Compound & Symmetry & Case & Functional & Remark & Result \\
\hline
niobium trialuminide & I4/mmm, tetragonal & Cl$_{\mathrm{i}}$ center, Strukturbericht D0_22 & PBEsol & not checked against measurements; may not be converged with the cell's size & formation energy above that of the most favorable Cl site, at the Al-rich extreme where the formation energy of a native defect falls to zero 4.61 eV; formation energy above that of the most favorable Cl site, at the Nb-rich extreme where the formation energy of a native defect falls to zero 2.69 eV; defect formation energy relative to the lowest-energy Cl site, with chemical potentials halfway between their extremes 3.08 eV \\
tetragonal (P42/nmc) HfO2 with Sn on 6.25% of the cation sites and uncompensated vacancies on 1.56% of the O sites & - & stress-free, one quasi-random Hf30Sn2O63 cell & r2SCAN+rVV10 & the tetragonal cell is distorted, and is tetragonal only on average & volume per cation site 33.24 Å3 \\
organosilicate glass (SiCOH) with 25% of the bridging O atoms replaced by CH$_2$ (Si$_{32}$C$_{16}$O$_{48}$H$_{32}$ supercell) & - & reaction Si-O + HF → Si-F + H-O of one molecule with one Si-O bond, TS, one representative site with initial d(Si–O) = 1.63 Å and ∠Si–O–Si = 128°, attacked Si neighbors 4 O, leaving O neighbors 2 Si & r2SCAN+rVV10 & the glass is a bond-switching model & Bader charge on Si at the site of attack 3.26 e; Bader charge on the leaving O atom -1.56 e; net Bader charge on the reacting molecule's F -0.81 e; QTAIM charge of the transferred H atom 0.69 e \\
MnP-type nickel monosilicide & - & N$_{\mathrm{Si}}$ center & PBEsol & not checked against measurements & defect relaxation volume -4.5 Å3; rate of change of formation energy with (001) in-plane biaxial tensile strain 108 meV/%; dE_f/dε (uniaxial stress ∥ [100], tensile ε > 0) 12 meV/% \\
an adlayer of atomic Co on Si-terminated CoSi2(111) & - & 1.12 nm² cell & optB88-vdW//rev-vdW-DF2 & not checked against measurements; lies above a mixture of thinner and denser layers in rev-vdW-DF2 & average formation energy per adsorbate at a coverage of 10.8 nm⁻², relative to bulk Co 0.26 eV \\
the gas-phase ion-pair formation e⁻ + AlMe2(SiCl3) → AlMe2⁺ + SiCl3⁻ + e⁻ & - & - & B2GP-PLYP-D3(BJ)//ωB97X-D3(BJ) & not checked against measurements & thermodynamic threshold (T = 0 K) 6.43 eV \\
Mg-substituted wurtzite ZnO (8.33% cation-site substitution) & - & cell and ions relaxed to zero stress, one Zn$_{44}$Mg$_4$O$_{48}$ SQS cell, single ferroelectric domain & LDA & not checked against measurements & C$_{11}$ 219 GPa; C$_{12}$ 136 GPa; C$_{13}$ 121 GPa; C$_{33}$ 231 GPa; C$_{44}$ 39 GPa \\
Ru(CH2CHCHCH2)(PhEt) adsorbed on Ru(0001) precovered with 3.8 NH per nm² & - & 1.59 nm² cell, PhEt: ethylbenzene & rev-vdW-DF2 & - & shortest bond from adsorbate Ru to surface Ru 2.51 angstrom; nearest surface Ru distance from adsorbate C 2.19 angstrom; longest Ru-C bond length in the adsorbate 2.25 angstrom; r$_{max}$(C–C), adsorbate-internal bonds 1.52 angstrom \\